First-principles data

| compound | space group | system | method | remark | result | experiment |
|---|---|---|---|---|---|---|
| BiScS3(001) surface | Pnma | - | r2SCAN+rVV10 | - | surface energy per unit area 0.3 J/m² | - |
| LaPdGa(201) surface | Pnma | - | r2SCAN | perhaps lowered by a distortion | surface energy per unit area 1.1 J/m² | - |
| In2O3 (indium(III) oxide) | Pnma | - | r2SCAN | - | magnetic moment per atom 0.0 μ_B/atom | - |
| ordered Ta0.5Nb0.5O2(001) surface | C2/m | - | the study of adsorption in HSE06+D4 (starting from r2SCAN's structures) | - | HSE06-D4 adsorption energy of OH -1.08 eV | - |
| HfGe2O6 | C2/c | interstitial Ag | the study of a defect (r2SCAN, against HSE06's band edges) | - | formation energy of the defect with the Fermi level at mid-gap, under growth conditions that favour it 0.30 eV; interstitial formation energy at mid-gap (elemental reference) 0.30 eV | - |
| CsAgTeS3(111) surface | P2_13 | - | r2SCAN+rVV10 | from the mean of two faces 1.2 eV apart; about 0.7 eV more on a face of like energy | electron affinity (semilocal DFT) 2.85 eV; semilocal IP 5.37 eV | - |
| CuNiPdO4 | P4_122 | - | r2SCAN | 59% if the elements aren't told apart | area fraction of the dominant facet family in the Wulff shape 40 % | - |
| Mn3WS6 | R3 | - | r2SCAN | - | formation enthalpy -0.8 eV per atom | - |
| Ti7WN8 | Fm-3m | - | r2SCAN+rVV10 | - | rigidity modulus 196 GPa; E 487 GPa | - |
| Co2N (dicobalt nitride) | Pnnm | - | r2SCAN | - | calculated energy band gap 0.0 eV | - |
| Hf2Rh | I4/mmm | - | r2SCAN | - | volume per atom 18 Å^3/atom | - |
| Co2Pt3 | R-3m | - | r2SCAN | - | formation enthalpy -0.1 eV per atom | - |
| TlDy6S4 | Cmcm | - | r2SCAN | - | rigidity modulus 44 GPa; E 112 GPa | - |
| BaAu2O4(211) surface | I4_1/a | - | r2SCAN | - | surface energy per unit area 1.2 J/m² | - |
| In4Se3 (tetraindium triselenide) | Pnnm | - | evGW0 | - | calculated energy band gap 0.8 eV | band gap = 0.65 eV (approximate) |
| RhSnS(010) surface | P2_1/c | - | r2SCAN+rVV10 | - | surface energy per unit area 1.4 J/m² | - |
| huntite (CaMg3(CO3)4) | - | (31-42) surface plane | r2SCAN | - | surface energy per unit area 0.9 J/m² | - |
| PrPd2Al | Pnma | - | r2SCAN | - | B_0 101 GPa | - |
| ordered ScSe0.2S0.8 | R-3m | - | PBEsol | - | B_0 106 GPa | - |
| Hf2Zr2O(100) surface | P4/mmm | - | r2SCAN | on the HfZr side of (100), next to Hf and Zr | r²SCAN barrier height ΔE‡ for dissociating adsorbed N2 0.63 eV; adsorption energy ΔE_ads of N2 dissociated into neighboring fragments, calculated with r2SCAN -8.17 eV | - |
| Ba2ZnV2O8(101) surface | P2_1/c | - | r2SCAN+U | - | adsorption energy for NH3 bound to a cationic metal or metalloid centre -1.24 eV | - |
| Cu8Hg3WSi4Te8Se8 | C2 | - | HSE06 | - | calculated energy band gap 0.0 eV | - |
| Sr7Cu8MnO16 | I-4m2 | - | r2SCAN+U | - | volume per atom 13 Å^3/atom | - |
| Ag2HgSiTe4 | I-42m | interstitial Cu | the study of a defect (r2SCAN, against HSE06's band edges) | - | formation energy of the defect with the Fermi level at mid-gap, under growth conditions that favour it 0.75 eV; interstitial formation energy at mid-gap (elemental reference) 0.49 eV | - |